Computed values

| compound | symmetry | case | method | remark | WF [eV] | observed |
|---|---|---|---|---|---|---|
| La-Cr-Ga compound La2CrGa6 | Fm-3m, No. 225 | (110) facet, 9.4 Å slab | DFT (PBEsol) | not the ground state | 4.0 | - |
| Zr-Ru-Rh compound Zr3RuRh2 | P-3m1, No. 164 | (10-10) facet, 4.0 Å slab | DFT (PBEsol) | - | 3.6 | - |
| platinum germanide (PtGe2) | Fm-3m, No. 225 | (311) facet, 9.0 Å slab | r2SCAN meta-GGA | - | 4.8 | - |
| Co-Cu-Sn compound CoCuSn2 | P-6m2, No. 187 | (11-20) facet, 6.0 Å slab | DFT (PBEsol) | - | 4.4 | - |
| Fe-Ni compound Fe4Ni | R-3m, No. 166 | (10-11) facet, 6.3 Å slab | r2SCAN meta-GGA | - | 4.3 | - |
| VNi2Ga | P4/mmm | (110) surface, 3.7 Å film | DFT (PBEsol) | - | 4.5 | - |
| SrPd2Sb2 | - | (100) film, about 14 Å thick, with Ni for the outermost Pd | HISS | - | 4.1 | - |
| AlB2-type CrB2(11-20) surface | - | 5.9 Å slab | DFT (PBEsol) | - | 5.6 | CrB2 (P6/mmm): work function = 3.36 eV (thermionic constant term, thermionic emission) |
| V-Cr compound V5Cr4 | I4/mmm, No. 139 | (110) facet, 6.1 Å slab | mBEEF | - | 4.8 | - |
| Fe-Sn compound FeSn | - | thin (10-11)-oriented layer, roughly 8 angstroms thick | HSE06 hybrid DFT | doubtful | 4.4 | - |
| Rh-Cu-Zn compound RhCu4Zn5 | P4/mmm, No. 123 | (101) facet, 11.6 Å slab | HSEsol | - | 4.3 | - |
| strontium nickel phosphide (SrNi2P2) | I4/mmm, No. 139 | (100) facet, 15.6 Å slab | HSE06 hybrid DFT | - | 4.0 | - |
| Hf-Ni-Cu compound Hf2Ni3Cu4 | C2/m, No. 12 | (001) facet, 12.0 Å slab | DFT (PBEsol) | - | 4.8 | - |
| Co-Cu-Al compound Co2CuAl3 | P4/mmm, No. 123 | (110) facet, 8.0 Å slab | r2SCAN meta-GGA | - | 4.8 | - |
| Ti-Pd compound TiPd | - | thin (100)-oriented layer, roughly 11 angstroms thick | DFT-LDA | - | 4.5 | - |
| Fe-Ir compound Fe3Ir | - | thin (100)-oriented layer, approximately 8 Å in thickness, {0001}-oriented in the parent hexagonal frame, ruthenium in place of the outermost iron | r2SCAN meta-GGA | doubtful | 5.1 | - |